Calculated properties

Compound, System, Theory, Remark, Result
β-Si3N4(0001) with NH2 and NH coverages of 6.0 and 6.0 nm⁻², "band of the scissor of NH2 bonded to Hf and Si (mixed with the scissor of NH2 bonded to Hf; 4 modes per cell) at the reacting site after the step N-HfCl3* + NH3 → N-HfCl2(NH2)* + HCl (earlier: HfCl4 binds at N-H and loses Cl as HCl), 1.5 nm² cell", rev-vdW-DF2, not checked against measurements; the product may have lower forms, IR intensity per cell with the field normal to the surface 30 km/mol
amorphous SiO2 with 4.1 OH per nm², "band of the O-H stretch of hydrogen-bonded OH bonded to Si (the higher in wavenumber of 2 such; 2 modes per cell) at the reacting site after the step O-SiHCl2* + H2O → O-SiHCl(OH)* + HCl (earlier: SiHCl3 binds at O-H and loses Cl as HCl), 1.5 nm² cell", PBEsol, "not checked against measurements; one small patch, and a learned potential made the glass; the product may have lower forms; rough, from few k-points", "I_IR per cell (in-plane, x + y) 2600 km/mol"
Si(001)-2×1 without spectator adsorbates, "band of the Ge-H stretch of GeH bonded to Ge and two Si (one mode per cell) at the reacting site before the step Cl* + H* → HCl(g) (at the two atoms of one dimer (Ge-Cl and Ge-H)), 2.4 nm² cell", rev-vdW-DF2, not checked against measurements, IR intensity per cell with the field normal to the surface 17 km/mol
"AlN(10-10), with one NH2 on each top Al and one H on each top N", "band of the rock of NH2 bonded to Al (mixed with the wag of NH2 bonded to Al; bend of NH bonded to Al and Hf; the lower in wavenumber of 2 such; one mode per cell) at the reacting site after the step N-H* + Hf(NMe2)4 → N-Hf(NMe2)3* + HNMe2, 0.9 nm² cell", r2SCAN+rVV10, "not checked against measurements; noisy force constants; the product may have lower forms; less sure, as it couples to atoms that were held", IR intensity per cell with the field normal to the surface 0.3 km/mol
"OH/H-terminated Ge(100)-(2×1) (one of each per dimer, all OH on the same side of the dimer row)", "band of the rock of CH3 bonded to C (the 2nd highest in wavenumber of 3 such; 3 modes per cell) at the reacting site after the step O-H* + Hf(NEtMe)4 → O-Hf(NEtMe)3* + HNEtMe, 1.3 nm² cell", PBEsol, "not checked against measurements; the product may have lower forms; rough, from few k-points", "I_IR per cell (in-plane, x + y) 170 km/mol"